Calculated properties

With r²SCAN, we obtain for Zr3Hf2N4 (P-3m1) an interband ε2 (3 eV) of 6.6 and an interband ε2 (5 eV) of 5.6. With r²SCAN, we obtain for Ba3Ga2Si2 (Immm) an interband ε2 (3 eV) of 13 and an interband ε2 (5 eV) of 7.2. With r²SCAN, we obtain for Ga2Zn2ZrSc (P-3m1) an interband ε2 (3 eV) of 14 and an interband ε2 (5 eV) of 13. Calculations on AlIr5Y2B2 (P4/mbm) with r²SCAN yield an interband ε2 (3 eV) of 14 and an interband ε2 (5 eV) of 10. Calculations on Pd5AuSn3 (P63/mcm) with r²SCAN yield an interband ε2 (3 eV) of 9.6 and an interband ε2 (5 eV) of 8.7. Calculations on ZnPdNiSr (R3m) with r²SCAN yield an interband ε2 (0.5 eV) of 58, an interband ε2 (0.75 eV) of 14, an interband ε2 (1 eV) of 14, an interband ε2 (1.25 eV) of 13, an interband ε2 (1.5 eV) of 14 and an interband ε2 (2 eV) of 13. With r²SCAN, we obtain for Sc3AgC (Pm-3m) an interband ε2 (0.5 eV) of 27, an interband ε2 (0.75 eV) of 13, an interband ε2 (1 eV) of 11, an interband ε2 (1.25 eV) of 9.4, an interband ε2 (1.5 eV) of 11 and an interband ε2 (2 eV) of 13. Calculations on Ga2AuCuY (P4/nmm) with r²SCAN yield an interband ε2 (0.5 eV) of 39, an interband ε2 (0.75 eV) of 35, an interband ε2 (1 eV) of 28, an interband ε2 (1.25 eV) of 21, an interband ε2 (1.5 eV) of 20 and an interband ε2 (2 eV) of 13. Calculations on IrNiCrMo (Pmmm) with r²SCAN yield an interband ε2 (3 eV) of 28 and an interband ε2 (5 eV) of 8.8. Calculations on Sc2SeBr2 (R-3m) with r2SCAN+rVV10 yield an interband ε2 (3 eV) of 0.51 and an interband ε2 (5 eV) of 4.2. With r²SCAN, we obtain for Ca2PtAu (P21/m) an interband ε2 (0.5 eV) of 10, an interband ε2 (0.75 eV) of 7.8, an interband ε2 (1 eV) of 12, an interband ε2 (1.25 eV) of 8.2, an interband ε2 (1.5 eV) of 9.9 and an interband ε2 (2 eV) of 15. Calculations on Y3AuGa12 (P4/mmm) with r²SCAN yield an interband ε2 (3 eV) of 15 and an interband ε2 (5 eV) of 5.5.